Computed values

compound	space group	case	method	remark	result	lab value
Pb2MgMoO6	C2/m, No. 12	-	HSE06@PBE	-	calculated smallest direct gap 3.489 eV	-
MgCd4O5	Cm, No. 8	P = 5 GPa	PET-OMAD-S+D3(BJ) (machine-learned potential)	-	volume 14.3 Å³ per atom	-
Ni3Fe	Pmmn	+3% shear strain between [100] and [001]	GGA-PBEsol	-	density of states within about 0.2 eV of the Fermi level 0.862 states/eV per atom; spin polarisation near the Fermi level -62.76 %; largest spin moment on one atom 2.712 μB; energy relative to the unstrained cell 2.387 meV/atom; shear stress 2.405 GPa	unstrained Ni3Fe (phase not stated): ordered moment 2.97 μB (for Fe, ordered alloy, order about 0.9 assumed, neutron diffraction)
Pb3ZrHf2O9	P4/mmm, No. 123	at the lattice parameters of Ba3ZrHf2O9	GGA-PBEsol	-	calculated smallest direct gap 2.357 eV	-
Co	Fm-3m	-1.5% uniaxial strain along [110], other dimensions held	PW91	-	net magnetic moment 1.60 μB per atom	unstrained Co (fcc, Fm-3m): saturation moment per atom 1.7 μB (bulk phase value)
Cr2S3	R-3, No. 148	-	GGA-PBEsol	-	largest spin moment on one atom 2.357 μB	ordered moment 1.82 μB (β, for Cr, 4.2 K, Cr III site)
Na2ZnSe2	Ibam, No. 72	-	GGA-PBEsol	-	volume 23.3 Å³ per atom	-
KLaTi2O6	Amm2	+1.12% shear strain between [100] and [001]	GGA-PBE	-	mean electron effective mass 1.01 electron masses	-
Pb4SnSe5	I4/mmm, No. 139	-	GGA-PBEsol	-	volume 28.0 Å³ per atom	-
Mg2Co3Ni3C2	P-4m2, No. 115	+3% (001) biaxial strain	GGA-PBEsol	-	calculated band gap 0.00 eV	-
Si	-	P = 1.5 GPa	DFT-LDA	-	lattice constant a 5.380 Å; density 2.397 g/cm³; mean distance to the nearest neighbour 2.329 Å; mean distance from the Si site to its 4 nearest neighbours 2.329 Å	Si (diamond, Fd-3m) at ambient pressure: density 2.329 g/cm³ (300 K); Si (face-centred cubic, Fd-3m) at ambient pressure: a = 5.431 Å
WMoS2Se2	P-3m1	-1% uniaxial strain along [1-100]	GFN1-xTB (tight binding)	doubtful: it relaxed to a cell whose proportions differ from the given one's by over 8%	mean electron effective mass 0.96 electron masses	-
Mg2InGa3O8	R-3m, No. 166	-	SevenNet-l3i5 (machine-learned potential)	-	formation energy -2.04 eV per atom	-
LiInAuSn	F-43m, No. 216	-	DFT-LDA	-	density of states within about 0.2 eV of the Fermi level 0.438 states/eV per atom	-
Zr2Ti3N5	C2/m	-	GGA-PBE	-	lattice constant a 10.34 Å; lattice constant b 3.115 Å; lattice constant c 7.630 Å; density 6.145 g/cm³; mean distance to the nearest neighbour 2.132 Å; β of the conventional cell 119.4 °	-
HfW5N6	P-31m	-	r²SCAN+SOC	-	calculated band gap 0.00 eV	-